Calculations on the point defect v_Ge⁰ in cristobalite-type GeO₂ (P4₁2₁2) (supercell of 24 atoms) with r2SCAN+D3(BJ) yield a total magnetic moment per cell of 4 Bohr magnetons and a largest local spin magnetic moment μ_spin of 0.870 Bohr magnetons.